[DFT (r2SCAN)] PdSn (space group P213, #198): magnetic moment per atom = 0.0 μB per atom
[DFT (r2SCAN)] ZrCoRhSn (space group F-43m, #216): magnetic moment per atom = 0.5 μB per atom
[DFT (PBE)] vacancy-ordered double perovskite Cs2TiBr6: magnetic moment per atom = 0.0 μB per atom
[r2SCAN+D4] PCl3 (space group P21): magnetic moment per atom = 0.0 μB per atom
[r2SCAN+rVV10] CsLiF2 (space group I-42d): magnetic moment per atom = 0.0 μB per atom
[DFT (PBE)] spinel CdAl2O4 (space group Fd-3m): magnetic moment per atom = 0.0 μB per atom
[DFT (r2SCAN)] Mg2Ir2Sn (space group P4/mbm): magnetic moment per atom = 0.0 μB per atom
[r2SCAN+rVV10] K2CrF6 (space group P63mc) (remark: the magnetic order is undecided): magnetic moment per atom = 0.2 μB per atom
[DFT (r2SCAN)] LiPrMg4Bi4 (space group P3m1) (remark: 4f moments left out): magnetic moment per atom = 0.0 μB per atom
[DFT (r2SCAN)] K4BaU3O12 (space group Im-3m, #229): magnetic moment per atom = 0.0 μB per atom
[r2SCAN+rVV10] Sr3Os2Tc2O12 (space group P-4m2, #115): magnetic moment per atom = 0.0 μB per atom
[DFT (r2SCAN)] La13Sm3Mg4Cu4 (space group R3m, #160) (remark: 4f moments left out): magnetic moment per atom = 0.0 μB per atom
[DFT (PBE)] NiMnCr2O6 (space group R3): magnetic moment per atom = 0.7 μB per atom
[DFT (r2SCAN)] Ta3Fe3BP2 (space group P-62m, #189): magnetic moment per atom = 0.0 μB per atom
[r2SCAN+rVV10] KAg2SbS4 (space group I-42m): magnetic moment per atom = 0.0 μB per atom
[DFT (PBE)] CaZn(CO3)2 (space group R-3, #148): magnetic moment per atom = 0.0 μB per atom
[DFT (r2SCAN)] Cd3(AsO4)2 (space group R-3m): magnetic moment per atom = 0.0 μB per atom
[DFT (r2SCAN)] RbMn2RuO6 (space group C2/m, #12) (remark: the magnetic order is undecided): magnetic moment per atom = 0.0 μB per atom
[DFT (PBE)] KBO2 (space group R3, #146): magnetic moment per atom = 0.0 μB per atom
[r2SCAN+U+rVV10] MoS2Br3 (space group P-1, #2): magnetic moment per atom = 0.0 μB per atom
[PBE0] Rb2LiInF6 (space group Fm-3m, #225): magnetic moment per atom = 0.0 μB per atom
[DFT (PBE)] ScCuGe (space group P63mc, #186): magnetic moment per atom = 0.0 μB per atom
[optB86b-vdW] SiHClF2 (space group Cmc21, #36): magnetic moment per atom = 0.0 μB per atom
[r2SCAN+D3] Al2SbAsTe6 (space group Pm, #6): magnetic moment per atom = 0.0 μB per atom
[DFT (PBE)] Ac4Pd5Bi (space group R-3m, #166): magnetic moment per atom = 0.0 μB per atom
[DFT (r2SCAN)] LiBS2 (space group I-42d): magnetic moment per atom = 0.0 μB per atom
[r2SCAN+U] NaMnVO4 (space group R-3): magnetic moment per atom = 0.0 μB per atom
[r2SCAN+U] CsCo2F7 (space group P2/c, #13): magnetic moment per atom = 0.0 μB per atom
[DFT (r2SCAN)] Lu4Cd3O9 (space group C2/m): magnetic moment per atom = 0.0 μB per atom
[DFT (PBEsol)] MgReH8 (space group C2/m): magnetic moment per atom = 0.0 μB per atom
[hybrid DFT (HSE06)] MnCl3 (space group R-3, #148): magnetic moment per atom = 1.0 μB per atom
[DFT (PBE)] CsNbF6 (space group R3m): magnetic moment per atom = 0.0 μB per atom